Simulation summary

| Formula | Method | Remark | Result |
|---|---|---|---|
| interface between Nb₃Pt and a-Al₂O₃ | DFT-r2SCAN | a learned potential made the glass; this method failed a lab check: effective work function on HfO₂ | Φm,eff 3.985 eV |
| Si(100)/Ni₂Si interface, with P segregation | DFT-r2SCAN | - | interface energy E_int 1.13 J/m² |
| R3m InSe(0001) on Pmmn CrSBr(001) | r²SCAN+rVV10 | - | interfacial work of separation 0.20 J/m²; shortest distance across the interface 3.64 Å; interface dipole -0.03 eV |
| InGaP₂(001)/Pd interface | r²SCAN with HSE06 band edges | this method failed a lab check: a barrier's change between two contacts on one III–V crystal; this method failed a lab check: a barrier's change between two nitrides or other such compounds on Si or Ge | electron barrier height 0.90 eV; hole barrier height 0.84 eV |
| Pnma LaLuO3(111) on I41/amd Mo2N(101), which rearranged | r²SCAN+rVV10 | it rests on a soft mode; an idealized interface; this method failed its lab check | static (relaxed-ion) inverse interfacial capacitance 1.3 m²/F; interface contribution to EOT (relaxed ions) 0.4 Å |
| Rh3Te2 on Si(111) | r²SCAN with HSE06 band edges | this method failed its lab check | electron barrier height 0.60 eV; hole barrier height 0.52 eV |
| ML MoSSe (S side down)/Sb(0001) interface | r²SCAN+rVV10 | - | unrelaxed separation energy per unit area 0.265 J/m²; interfacial separation d_int 3.379 Å; contact work function 4.209 eV; vacuum level shift on adding the 2D layer -0.351 eV |
| cubic NaF(100) grown on orthorhombic AlTaO₄(010) | r²SCAN+rVV10 | - | interfacial work of separation 1.11 J/m²; shortest distance across the interface 1.90 Å; interface dipole -2.62 eV |
| ZrSe3 on ZrSe2 | r²SCAN+rVV10 | - | E_bind 14.89 meV Å⁻²; interface spacing 3.477 Å; interface dipole -0.097 eV |
| orthorhombic TiSi(001) grown on rhombohedral CsICl₂(011̄2) | r²SCAN+rVV10 | - | shortest distance across the interface 2.49 Å; interface dipole -2.26 eV |
| cubic LaPd₃(111)/trigonal Mg₄Ta₂O₉(0001) interface | r²SCAN+rVV10 with HSE06 band edges | this method failed a lab check: a barrier's change between two metals on one substrate | electron barrier height 1.48 eV; hole barrier height 4.40 eV |
| hexagonal MoSe₂(0001) grown on cubic GaAs(110) | r²SCAN+rVV10 | - | interfacial work of separation 0.26 J/m²; shortest distance across the interface 3.52 Å; interface dipole 0.04 eV |